Computed values

formula; symmetry; case; method; calculated Eg [eV]
Ba₂CI₂N₂; C2/m, No. 12; (010) facet, 4.7 Å slab; HISS; 4.6
Ru₅ScV₄; P4/mmm, No. 123; (101) facet, 11.8 Å slab; PBEsol; 0.0
Cu₂MgSTe₃Ti; Cm, No. 8; -; PBEsol; 0.4
AlCuIrNi; F4̄3m, No. 216; -; r²SCAN; 0.0